Calculated properties

La9Co2Sn3 (space group P-3m1) by r²SCAN -> bulk modulus 42 GPa
trirutile ZnTa$_{2}$O$_{6}$ by r²SCAN -> bulk modulus 207 GPa